Computed values

Within DFT-r2SCAN, LiCaFeN₂ (P2₁/c, #14) is found to have a magnetic moment per atom of 0.00 μB/atom.

The (051) surface of Be4Ga2Ge3SiN10 (C2) was studied in DFT-r2SCAN (remark: may be polar), where its surface formation energy equals 2.35 J m-2.

Cu₂PSe₄F (C2/m, #12) was studied in r2SCAN+rVV10, where its volume per atom equals 22.0 Å^3/atom.

Within DFT-r2SCAN, Ag₂InAlO₄ (C2/m, #12) is found to have a density ρ of 6.82 g/cm³, a decomposition energy (negative if stable) of 43 meV atom⁻¹ and a cohesive energy of 4.56 eV atom⁻¹.

Within DFT-r2SCAN, GdCo (R3̄m, #166) is found to have an elastic shear modulus of 22 GPa and a modulus of elasticity in tension of 58 GPa.

Within DFT-r2SCAN, K₅Ba₄Ru₂Nb₈O₃₀ (P4/m, #83) (remark: the magnetic order is undecided) is found to have a magnetic moment per atom of 0.06 μB/atom.

CoHfSnO₆ (P2₁2₁2₁, #19) was studied in r2SCAN+U+rVV10, where its largest local moment equals 0.95 μ_B, its spontaneous magnetization equals 0.00 T and its magnetic energy difference ΔE = E_other − EFM (lowest-energy other order) equals -3 meV per magnetic atom.

a Sc₂RhSb(331) slab (Fm3̄m, #225) was studied in DFT-r2SCAN (remark: perhaps lowered by a distortion), where its surface formation energy equals 0.58 J m-2.